DD-PBE0 on HSE06 geometries run on rutile TiO₂, Tc_Ti center, charge -1, spin 1, about D2h symmetry, nucleus: Tc with 6 O at 2.00 to 2.05 Å, part of the defect and with the most spin (remark: transition-metal guests' couplings missed their lab check; the orbital term is left out, and may be large) finished: isotropic ⁹⁹Tc hyperfine coupling a = -352 MHz, technetium-99 anisotropic hyperfine coupling b (A∥ = a + 2b) = 56.0 MHz